DFT results

HSE06 hybrid DFT predicts that LaO4V (I4_1/a) has a theoretical smallest direct gap of 4.915 eV. HSE06 hybrid DFT predicts that a (1 0 0) slab of BaBiFS2 (P4/nmm) (8.4 Å film) has a theoretical smallest direct gap of 1.801 eV.